First-principles data

- MgNiO₂(101) surface in I4₁/amd, tetragonal, outermost layer NiO, subsurface MgO, from the bulk band edges: r2SCAN+U conduction band minimum below the vacuum level 1.9 eV
- Sr₃CuPtO₆(111̄) surface in C2/c, monoclinic, outermost layer Sr, subsurface Sr and 2 O, from the bulk band edges: HSE06 conduction band minimum below the vacuum level 0.6 eV
- antifluorite dimagnesium germanide(331) surface in Fm3̄m, cubic, outermost layer Mg, subsurface Ge, from the bulk band edges: HSE06 conduction band minimum below the vacuum level 3.4 eV
- Ca₂SiF₈(110) surface in C2/m, monoclinic, outermost layer F, subsurface Ca, from the bulk band edges: HSE06 conduction band minimum below the vacuum level -0.9 eV
- cubic trizinc dinitride(111) surface, outermost layer 3 Zn, subsurface 6 Zn, 3 Zn and 6 N, from the bulk band edges: r2SCAN conduction band minimum below the vacuum level 3.9 eV
- SrGeO₃ (strontium metagermanate) in P1̄, triclinic, (010) slab, outermost layer 3 O, subsurface 2 Sr, from the bulk band edges: r2SCAN conduction band minimum below the vacuum level 2.0 eV
- double perovskite barium indium tantalate(110) surface, outermost layer 2 O, subsurface Ba₂InTaO₂, from the bulk band edges: HSE06 conduction band minimum below the vacuum level 1.1 eV
- Zr₂Ni₂InSb(001) surface in I4̄2d, tetragonal, outermost layer half a plane of Ni, subsurface Zr₂InSb, from the bulk band edges: HSE06 conduction band minimum below the vacuum level 3.9 eV
- Ba₂TaN₃(001) surface in C2/c, monoclinic, outermost layer N, subsurface Ba, from the bulk band edges: r2SCAN conduction band minimum below the vacuum level 1.6 eV
- ilmenite-type CuVO₃(101̄1) surface in R3̄, rhombohedral, outermost layer O, subsurface Cu, from the bulk band edges: HSE06 conduction band minimum below the vacuum level 4.6 eV
- BaSiN₂(010) surface in Cmce, orthorhombic, outermost layer Ba, subsurface 2 N, from the bulk band edges: HSE06 (remark: The ionisation energy lies outside the usual range, so it may be wrong) conduction band minimum below the vacuum level -2.1 eV
- KHTeOF₄(001) surface in P2₁, monoclinic, outermost layer F, subsurface TeF, from the bulk band edges: HSE06 conduction band minimum below the vacuum level 1.6 eV